Computed values

With vdW-DF-cx, we obtain for TaPo2Te3 (space group Cmcm) a net spin moment of 0.0 μ_B/atom.

Calculations on Cs₂KBa₂W₂O₈(AsO₄) (space group P1̄, triclinic) with r2SCAN0 yield a calculated minimum direct energy gap of 6.46 eV, a density ρ of 4.78 g/cm3 and an E_compound − E_competing phases of 30 meV atom⁻¹.

With r2SCAN, we obtain for CaN₄ (space group I4/mmm, tetragonal) a net spin moment of 0.0 μ_B/atom.

Calculations on the (100) surface of TiWO4 (space group C2/m) with r2SCAN+rVV10 yield an electron work function of 4.9 eV.

With r2SCAN, we obtain for a (213)-oriented surface of ordered BeSn₀.₅Ge₀.₅P₂ (space group I4̄, tetragonal) (remark: may be polar) a surface energy per unit area of 1.2 J/m².

Calculations on a (0001)-oriented surface of NaGaSnN₂ (space group P6₃mc, hexagonal) with r2SCAN (remark: may be polar) yield a surface energy per unit area of 1.5 J/m².

With r2SCAN, we obtain for BaReOs₃Si₄ (space group P2₁/m, monoclinic) a cell volume per atom of 16 A^3/atom.

Calculations on Rb2CdZn2Se4 (space group Ibam) with Meep, on r2SCAN with the gap of HSE06 yield a wire-grid PER at 193 nm of 30.4 dB and a WGP transmission T (λ = 193 nm) of 27 %.

Calculations on ZnBe₂Se₃ (space group Imm2, orthorhombic) with r2SCAN yield a bulk modulus K of 74 GPa.

Calculations on GaSbO4 (space group I41md) with r2SCAN yield a cell volume per atom of 11 A^3/atom.

With r2SCAN, we obtain for double perovskite Sr₂VMoO₆ a net spin moment of 0.0 μ_B/atom.

Calculations on a (150)-oriented surface of ordered In₀.₈Ga₀.₂N (space group Pna2₁, orthorhombic) with r2SCAN+rVV10 yield a surface energy per unit area of 1.7 J/m².

With r2SCAN+U, we obtain for SrNiCo₂O₆ (space group Cmcm, orthorhombic) a cell volume per atom of 12 A^3/atom.

With r2SCAN+rVV10, we obtain for a (001)-oriented surface of BeSi₂CN₂ (space group I4̄m2, tetragonal) a surface energy per unit area of 2.8 J/m².

Calculations on Zr₂TiPd (space group Cmcm, orthorhombic) with r2SCAN yield a modulus of rigidity of 35 GPa and a Young's modulus E of 94 GPa.

Calculations on chalcopyrite LiGaTe₂ (space group I4̄2d, tetragonal) with Meep, on r2SCAN+rVV10 with the gap of HSE06 yield a wire-grid PER at 248 nm of 59.5 dB and a WGP transmission T (λ = 248 nm) of 41 %.

With HSE06, we obtain for RhSiSe (space group Pbca) a calculated minimum direct energy gap of 1.28 eV.

Calculations on Ag₇CuI₈ (space group F4̄3m, cubic) with r2SCAN+rVV10 yield a density ρ of 5.69 g/cm3, an E_compound − E_competing phases of 28 meV atom⁻¹ and a cohesive energy of the solid of 2.60 eV atom⁻¹.

With HSE06, we obtain for Ca₂Y₃In₃Te₈ (space group R3̄m, rhombohedral) a calculated electronic band gap of 0.6 eV.

Calculations on a (102)-oriented surface of B27 HfB with r2SCAN yield an electron work function of 4.1 eV.

With r2SCAN+rVV10, we obtain for Cs₃InSb₂ (space group Immm, orthorhombic) a ΔE_f of -0.6 eV atom⁻¹.

Calculations on a (001)-oriented surface of ordered Cd₀.₅Zn₀.₅S₂ (space group P2₁/c, monoclinic) with r2SCAN yield a surface energy per unit area of 0.3 J/m².

Calculations on Ti₄TaS₅ (space group P6̄m2, hexagonal) with linear response in r2SCAN yield an electron-phonon coupling constant λ (r2SCAN) of 0.30.

Calculations on a (101̄1)-oriented surface of WC-type MoP with r2SCAN yield a surface energy per unit area of 2.1 J/m².

With r2SCAN, we obtain for Lu₂CrThO₈ (space group P4̄2m, tetragonal) a net spin moment of 0.0 μ_B/atom.

With PBEsol, we obtain for MnOs₃B₈ (space group P6₃/mmc, hexagonal) a bulk modulus K of 341 GPa.

Calculations on strontiofluorite (SrF₂) with BSE on r2SCAN yield a linear dichroism at the F 1s absorption edge of 0.00 Mb and a BSE core-exciton binding energy of the first F K-edge peak of 1.5 eV.

With r2SCAN, we obtain for SrMg₅ (space group P6/mmm, hexagonal) a density ρ of 2.08 g/cm3, an E_compound − E_competing phases of 19 meV atom⁻¹, a cohesive energy of the solid of 1.78 eV atom⁻¹ and a DOS(E_F) of 0.53 per eV per atom.

Calculations on ZrTi3N3 (space group C2/m) with linear response in r2SCAN yield an electron-phonon coupling strength of 0.46.

Calculations on MnTiO4 (space group Cmmm) with HSE06, on the structure from r2SCAN+U, of the electrons alone, at long wavelengths yield a n_HSE06 of 2.679 and a HSE06 birefringence of 0.294.

With r2SCAN, we obtain for LiAlGeSi6As2 (space group P3m1) a bulk modulus K of 63 GPa.

With r2SCAN, we obtain for WO₃ (space group P3, trigonal) a net spin moment of 0.0 μ_B/atom.